DFT-HSE06 run on tetragonal GaAuSrN [P4/nmm] (remark: doubtful) finished: electronic DOS in a window of about ±0.2 eV centered on the Fermi energy = 0.192 states/eV per atom
DFT-PBEsol run on tetragonal RuAl [P4/mmm] finished: ρ_0λ along c = 5.480 10⁻¹⁶ Ω m²
HISS run on Mo2Sn3Sb [Fmm2] finished: theoretical E_g = 0.00 eV
GLLB-SC run on hexagonal CdCaAsH [P6_3mc] finished: theoretical E_g = 2.10 eV
DFT-r2SCAN run on cubic InTi3B [Pm-3m] finished: electronic DOS in a window of about ±0.2 eV centered on the Fermi energy = 0.657 states/eV per atom
DFT-PBEsol run on trigonal SrMg2SbBi [P3m1] finished: average volume per atom = 30.5 Å^3/atom
DFT-HSE06 run on orthorhombic ordered Sn0.5Si0.5O2 [Pmmm] finished: formation energy per atom = -1.96 eV/atom
DFT-PBEsol run on tetragonal Au4ScZr3 [I4mm] (remark: doubtful: the cell and its end members may not have kept one structure) finished: alloy formation enthalpy from the P4/nmm parent compounds ZrAu and ScAu = 10.09 meV atom⁻¹